Computed values

IrCuAl₂ in Cmme, -2.4% axial strain in the [010] direction
functional: r2SCAN
longest Al bond length in the first coordination shell: 3.134 Å
avg. transverse strain ε_T: 0.602 %

Cr₄Al₁₁ in P-1, +2.4% axial strain in the [100] direction
functional: PBEsol
longest Al bond length in the first coordination shell: 3.283 Å
avg. transverse strain ε_T: -0.407 %

Ti₄CoAl₃ in Cm, -1% (001) biaxial strain
functional: r2SCAN
longest Al bond length in the first coordination shell: 3.340 Å
relative change in the (001) interplanar spacing: 1.219 %

Ti₅Ni₃Pd₃Al in Imm2, P = 6 GPa
functional: r2SCAN
longest Al bond length in the first coordination shell: 2.552 Å
ΔV/V: -3.413 %